Simulation summary

[r2SCAN+rVV10] La2SnAs4 (P-4m2, No. 115): density of electronic states at ε_F = 0.25 per eV per atom
[r²SCAN] KZr(HPO4)(PO4) (P2/c, No. 13): electron density-of-states effective mass = 3.0 m₀, conduction-band effective DOS at 300 K = 1.3e+20 per cm³, energy of the next conduction band above the lowest one = 0.00 eV, valence-band hole effective mass = 8.9 m₀, hole density-of-states effective mass = 12 m₀, VB effective density of states at 300 K = 1e+21 per cm³
[r²SCAN] Ba2AuGa3Sn4 (P-4m2, No. 115): Ga 4p electron count per atom (filled states) = 2.3, mean energy of the filled gallium 4p states measured from the Fermi level = -3.62 eV, Sn 5s electron count per atom (filled states) = 1.4, mean energy of the filled tin 5s states measured from the Fermi level = -7.39 eV, Sn 5p electron count per atom (filled states) = 2.9, mean energy of the filled tin 5p states measured from the Fermi level = -3.02 eV
[r²SCAN] Zr2MoAg (P4/mmm, No. 123): C11 = 210 GPa, C12 = 103 GPa, C13 = 97.0 GPa, C33 = 140 GPa, C44 = 30.3 GPa, C66 = 25.4 GPa